Simulation summary

The Sn_N defect in Ti2AlN in P63/mmc was studied in DFT (r2SCAN) (remark: not checked against measurements), where its solution energy of Sn relative to bulk Sn and N2 equals 10.42 eV.

Within rev-vdW-DF2, an ordered monolayer of the carboxylic acid C13H10O2 (R-COOH → RCOO* + ½ H2, R = biphenyl-4-yl) on bare Co(0001) (4.76 molecules per nm², 2 per cell) is found to have a number of adsorbate–surface bonds averaged over the molecules of 2 per molecule and an average distance from the adsorbate's O to the surface Co atoms it is bonded to of 1.96 angstrom.

The recoil ejection of HfS from the surface of initially clean monoclinic HfO2(-111) with 3.1 S per nm² substituted for O (outward normal kick, whole HfS moiety with shared ligands, anchored by 4 Hf-O, 1 Hf-S and 1 S-Hf bonds, Hf 1.48 Å below the highest atom, 1.31 nm² cell, 0 K) was studied in r2SCAN molecular dynamics (remark: not checked against measurements), where its estimated kinetic energy of outward center-of-mass motion of escaped HfS2 for a recoil of 19.35 eV equals 2.1 eV and its estimated kinetic energy of outward center-of-mass motion of escaped HfS2 for a recoil of 25.01 eV equals 6.64 eV.

Within binary-encounter-Bethe (BEB) theory on G0W0 levels//ωB97X-D3(BJ), gaseous NiF3 (name: nickel trifluoride) (remark: not checked against measurements) is found to have an electron-impact ionisation rate coefficient for Maxwellian electrons at kT = 2 eV of 1.9e-17 m³/s, an electron-impact ionisation rate coefficient for Maxwellian electrons at kT = 3 eV of 3.2e-16 m³/s, an electron-impact ionisation rate coefficient for Maxwellian electrons at kT = 5 eV of 3.6e-15 m³/s and an electron-impact ionisation rate coefficient for Maxwellian electrons at kT = 10 eV of 2.8e-14 m³/s.

Within r2SCAN ΔSCF, a nearest-neighbor V_C–Ti_Si pair in 4H-silicon carbide in P63mc (4H polytype, charge -2, on the C site with 4 Si at 1.88 to 1.90 Å and the Si site with 4 C at 1.88 to 1.89 Å, atom: Si with 3 C at 1.92 to 1.96 Å and 1 Ti at 2.64 Å, 1.8 Å from the defect) (remark: such values missed their lab check; the frozen core may make Si's shifts 10 to 20% too large) is found to have a Si 2p binding energy shift with respect to the corresponding site in the pristine bulk of -1.67 eV, a Si 2p core-level shift with respect to the site-averaged pristine bulk value of -1.69 eV, an initial-state Si 2p binding-energy shift with respect to the corresponding site in the pristine crystal of -1.26 eV and a final-state contribution to the Si 2p core-level shift relative to the same site in the perfect crystal of -0.41 eV.

The etch step (*O)3SiF + HF(g) → (*O)2SiF2 + *OH (HF breaking the Si-O back bond) on OH-covered amorphous SiO2 (4.1 nm⁻²) (Si site with initial d(Si–F) = 1.59 Å and d(Si–O) = 1.60, 1.63, 1.63 Å, 1.45 nm² supercell) was studied in ωB97M-V//r2SCAN+rVV10 with a CCSD(T) cluster correction (remark: r2SCAN+rVV10 missed its lab check on barriers; one patch of a glass that a learned potential made; one site of one small amorphous model; the reference surface relaxed to a lower form; the surface is metastable, as it has a lower form), where its activation energy from the adsorbed state equals 1.44 eV.

Within RPBE ΔSCF on r2SCAN+rVV10 geometries, an N atom (bonded to 2 H and C, and to Cu of the surface) of intact adsorbed tBuNH2 on Cu(111) (clean surface) (surface concentration Γ = 1.14 nm⁻²) (remark: not checked against measurements) is found to have a core-level N 1s binding-energy shift (relative to N bonded to 2 H and C in gaseous tBuNH2, after adding the adsorbate-free surface's work function) of -0.34 eV.

the gas-phase dissociative ionization e⁻ + ScCl2(NHtBu) → ScCl2 + NHtBu⁺ (rearranged) + 2 e⁻ was studied in PBE0-D3(BJ)//ωB97X-D3(BJ) (remark: not checked against measurements), where its thermodynamic threshold energy at 0 K equals 9.12 eV.

Within RPBE on r2SCAN geometries, one impact of a neutral 75 eV Ar atom on Si(100)-(2×1):Br with one Br per dimer Si atom (θin = 0°, aimed 0.1 Å from the topmost atom, here Br, along a line 0.10 Å from Br 2.1 Å above the top and 0.70 Å from Si in the top level, surface at 0 K, at peak projectile force) (remark: not checked against measurements; one trajectory, not a mean) is found to have an E_pot relative to the resting slab plus the isolated projectile of 52.28 eV.

Within r2SCAN+rVV10, the etch step *InF4 + *O + HF(g) + H2O(g) → *InF4-F + *O-H + H2O(g) (HF splitting its H-F bond over InF4 and O, with H2O as the proton's relay) on fluorinated bixbyite In2O3(111), with 10.1 F per nm² (1.78 nm² cell) (remark: one edge is a state of the slab's back; the surface has many forms, and lower ones may exist) is found to have a vacuum-referenced highest occupied eigenvalue of the slab prior to the step of -7.67 eV and an energy of the lowest unoccupied state of the initial slab, referenced to vacuum of -6.16 eV.

the cleavage of the Si–N bond in the silicon nitride model cluster Si(NH2)2(OH)-N(SiH3)2 by aqueous HF2⁻ in the presence of NH4⁺ (3 additional explicit water molecules, 1 M preassociated etchant, alternative associative pathway, not the lowest path found) was studied in ωB97M-V/SMD//B3LYP-D4 (remark: this method missed its lab check; ωB97M-V's Si-N barriers are far below those from measured etch rates), where its activation free energy at 25 °C (largest rise from the reactants or any earlier minimum) equals 97.3 kJ mol⁻¹.

The F-N pair (F off-centre on a vacant Ru site and interstitial N) in Ru in P63/mmc (96-site supercell, 4.24 Å apart, sharing 1 host neighbour, F beside 5 Ru, N beside 5 Ru) was studied in DFT (r2SCAN), where its relaxation volume difference ΔΩ_rel (pair minus sum of isolated defects) equals -2.3 Å^3, its maximum displacement d_max of the host atoms equals 0.66 angstrom, its partial charge on fluorine from Bader analysis equals -0.72 e, its shortest fluorine-ruthenium distance equals 2.38 angstrom, its displacement of F from the ideal lattice site equals 0.48 angstrom and its partial charge on nitrogen from Bader analysis equals -1.01 e.

Ti diffusion along the coincidence interface of Cu(111) with bcc Ta(110) (CSL-type match of 14:10 surface cells, in-plane rotation 10.2°, Ta strain 3.1% and -2.7%) was studied in RPBE (remark: the same calculation in r2SCAN missed its lab check; an idealized interface), where its Em of the substitutional Ti–Cu vacancy pair along [-101] equals 0.91 eV and its Em of the substitutional Ti–Cu vacancy pair along [1-21] equals 0.91 eV.

An ordered monolayer of the thiol C7H8S (R-SH → RS* + ½ H2, R = benzyl) on bare Rh(111) was studied in rev-vdW-DF2 (remark: this kind of calculation missed its lab check), where its surface coverage that minimizes the energy per molecule (out of 3.22, 4.02 and 4.6) equals 3.22 molecules/nm².

Within r2SCAN ΔSCF on r2SCAN+rVV10 geometries, an N atom (in C4H12GaN2; bonded to 2 C and Ga, and to Zn of the surface) of the adsorbed product of the step O-H* + Ga(NMe2)3 → O-Ga(NMe2)2* + HNMe2 on hydroxylated wurtzite ZnO(0001), with 5.6 bridging OH per nm² (coverage 0.92 per nm²) (remark: not checked against measurements; the slab has an unscreened polarization field; the product may have lower forms) is found to have a core-level N 1s binding-energy shift (relative to N bonded to 2 C and Ga in gaseous Ga(NMe2)3) of -1.88 eV, an initial-state part of the N 1s shift (relative to N bonded to 2 C and Ga in gaseous Ga(NMe2)3) of -0.65 eV and a final-state (screening) part of the N 1s shift (relative to N bonded to 2 C and Ga in gaseous Ga(NMe2)3) of -1.23 eV.

a gallium vacancy near the interface of SiO2 with the two polar faces of GaN (5.9 Å into GaN from interface 1, Ga-face (0001) GaN against SiO2, site bonded to 4 N, EF at the GaN VBM, μ_Ga from α-Ga) was studied in HISS (remark: one site in one model; a hybrid's energy for a metal is a doubtful reference; not checked against measurements), where its defect formation energy in charge state 0 equals 8.03 eV and its defect formation energy in charge state -1 equals 9.64 eV.

Within r2SCAN+rVV10, perovskite BaTiO3 with 4 Ba replaced by Bi and 4 Ti by Sc in a supercell of 8 formula units (single special quasi-random cell, stress-free bulk, Cc) (remark: not checked against measurements) is found to have an average length of the bonds to scandium of 2.080 angstrom, a smallest nearest-neighbor distance around Sc of 2.016 angstrom, an effective number of neighbours coordinating scandium of 5.7, a largest scandium shift from the ideal position of 0.23 angstrom and a largest oxygen shift from the ideal position of 0.35 angstrom.

MgZnO2 (space group 26, Pmc2₁) with an Sb concentration of 6.6×10²⁰ cm⁻³ on Mg sites (3.12% of them) (atomically ordered alloy, neutral dopants on a regular lattice, r2SCAN cell of the dopant-free crystal, SOC off) was studied in LAK on r2SCAN geometries (remark: not checked against measurements), where its EF − E_CBM equals 0.593 eV.

an unsupported (111) nanosheet comprising 6 cationic layers of m-HfO2 (P21/c) (Hf-site Gd doping at mid-thickness, 2 Gd and 1 vacant O site per 49 Å² of film, uncapped) was studied in r2SCAN+rVV10 (remark: not checked against measurements; the k-mesh can miss a band edge; 4f levels left out), where its ionisation potential referenced to the higher of the two faces' vacuum levels equals 7.18 eV, its ionisation energy on the lower-vacuum-level side equals 6.94 eV, its electron affinity of the surface with the higher vacuum level equals 3.13 eV, its electron affinity Eea of the termination with the lower vacuum energy equals 2.89 eV and its calculated band gap (counting any surface states) equals 4.05 eV.

Within hybrid DFT (HSE06), In on Si's site near the interface of amorphous SiO2 on amorphous InGaZnO4 (model 2) (3.0 Å into the amorphous SiO2 from interface 1, at a site bonded to 4 O) (remark: one site in one model) is found to have a net spin magnetic moment in charge state 0 of 1 Bohr magnetons, a shortest bond distance from the In atom, to a neighbouring O, charge state 0 of 1.964 angstrom, an IAO charge of the In atom, charge state 0 of 1.39 e and a Hirshfeld spin moment of the O atom carrying the most spin, charge state 0 of 0.65 Bohr magnetons.

Within DD-RSH-CAM, the F_i defect in ordered Ga0.875Al0.125As in F-43m (alloy with ordered site occupancies) (remark: a lower state may be missing; spin-orbit coupling matters here, and is left out; this method missed its lab check) is found to have a (1+/1-) CTL above the VBM of 0.19 eV and a (1+/1-) CTL below the CBM of 1.52 eV.

The Ni_Ga defect in beta-gallium oxide in C2/m (octahedral Ga site, +1 charge state, phonon-carrier scattering neglected, defect concentration 1×10²⁰ cm⁻³, lattice parameters b < c < a) was studied in PBEsol (partly with r2SCAN force constants) + T-matrix and Boltzmann transport (remark: the same calculation in r2SCAN missed its lab check on dopants that give free carriers; the defect's scattering is probably a little low; the change in the bonds probably reaches beyond the atoms calculated), where its κL along a at room temperature equals 12.0 W/(m·K), its κph (∥ b, T = 300 K) equals 19.8 W/(m·K) and its lattice contribution to the thermal conductivity normal to both the a and b axes at room temperature equals 15.7 W/(m·K).

gaseous SbH(iPr)2 (name: hydridodiisopropylantimony) was studied in G0W0@ωB97X-D3(BJ)//ωB97X-D3(BJ) (remark: not checked against measurements), where its binding energy of occupied level 2 counted down from the HOMO, degenerate levels counted once equals 9.6 eV, its binding energy of occupied level 3 counted down from the HOMO, degenerate levels counted once equals 10.7 eV, its binding energy of occupied level 4 counted down from the HOMO, degenerate levels counted once equals 12.3 eV, its binding energy of occupied level 5 counted down from the HOMO, degenerate levels counted once equals 13.8 eV, its binding energy of occupied level 6 counted down from the HOMO, degenerate levels counted once equals 14.1 eV and its binding energy of occupied level 7 counted down from the HOMO, degenerate levels counted once equals 14.5 eV.

Within ωB97M-V/C-PCM//B3LYP-D4, Si–O bond breaking by HF2⁻ in aqueous solution for Si(C6H5)(OH)2–OSiH3, a cluster model of a low-k dielectric film or silane monolayer (with 3 extra explicit water molecules and 1 M etchant, via an associative route other than the lowest route identified) (remark: this method missed its lab check) is found to have an activation free energy at 25 °C (largest rise from the reactants or any earlier minimum) of 54.8 kJ mol⁻¹.